Formula, Space group, Method, Result
Cl6GePbSn, "P42nm, #102", r2SCAN+rVV10, "electrons per atom (filled shells, Ge 4s) 1.9; band centre from the valence band top (filled shells, Ge 4s) -6.27 eV; electrons per atom (filled shells, Ge 4p) 1.5; electrons per atom (filled shells, Cl 3p) 5.4; band centre from the valence band top (filled shells, Cl 3p) -3.00 eV"
C7H7N2NdO8, "P-1, #2", r2SCAN+rVV10, "electrons per atom (filled shells, Nd 5d) 1.1; band centre from the valence band top (filled shells, Nd 5d) -3.34 eV; electrons per atom (filled shells, C 2p) 2.3; band centre from the valence band top (filled shells, C 2p) -5.56 eV; electrons per atom (filled shells, O 2p) 4.7; band centre from the valence band top (filled shells, O 2p) -3.09 eV"
Cs3KO6Se2, "P-3m1, #164", DFT (r2SCAN), "electrons per atom (filled shells, O 2p) 5.0; band centre from the valence band top (filled shells, O 2p) -1.93 eV"
C10H12ClN3O, P-1, r2SCAN+rVV10, "electrons per atom (filled shells, N 2p) 3.6; band centre from the valence band top (filled shells, N 2p) -5.29 eV; electrons per atom (filled shells, Cl 3p) 5.7; band centre from the valence band top (filled shells, Cl 3p) -0.33 eV"
AlNiO4Zn, "C2/c, #15", r2SCAN+U, "electrons per atom (filled shells, Zn 3d) 9.9; band centre from the valence band top (filled shells, Zn 3d) -4.98 eV; electrons per atom (filled shells, Al 3p) 0.6; band centre from the valence band top (filled shells, Al 3p) -4.99 eV; electrons per atom (filled shells, Ni 3d) 8.1; band centre from the valence band top (filled shells, Ni 3d) -3.57 eV"
PdAgZn3, P21/m, DFT (r2SCAN), "electrons per atom (filled shells, Pd 4d) 9.6; band centre from the Fermi level (filled shells, Pd 4d) -3.25 eV; electrons per atom (filled shells, Ag 4d) 9.9; band centre from the Fermi level (filled shells, Ag 4d) -5.53 eV; electrons per atom (filled shells, Zn 3d) 10; band centre from the Fermi level (filled shells, Zn 3d) -7.75 eV"
CrMo3Rh6, "P21/m, #11", DFT (r2SCAN), "electrons per atom (filled shells, Mo 4d) 5.1; band centre from the Fermi level (filled shells, Mo 4d) -2.84 eV; electrons per atom (filled shells, Cr 3d) 4.9; band centre from the Fermi level (filled shells, Cr 3d) -2.17 eV; electrons per atom (filled shells, Rh 4d) 8.2; band centre from the Fermi level (filled shells, Rh 4d) -3.22 eV"
Rh2Ir2Cu, P-3m1, DFT (r2SCAN), "electrons per atom (filled shells, Rh 4d) 8.2; band centre from the Fermi level (filled shells, Rh 4d) -2.96 eV; electrons per atom (filled shells, Ir 5d) 7.8; band centre from the Fermi level (filled shells, Ir 5d) -4.10 eV; electrons per atom (filled shells, Cu 3d) 9.7; band centre from the Fermi level (filled shells, Cu 3d) -2.67 eV"